First-principles data

Formula & Space group & Case & Theory & Height above the unrelaxed terrace [Å] & Shortest Pd-Mo distance [Å] \\
\hline
Mo & Im$\bar{3}$m & solute element Pd at the (110)-oriented free surface, (5 4 $\bar{1}$) vicinal without reconstruction, Pd adatoms on 11.5 Å wide terraces separated by steps running along [1$\bar{1}$1], Pd–Pd spacing 8.1 Å parallel to the steps & DFT (PBEsol) & 1.84 & 2.53 \\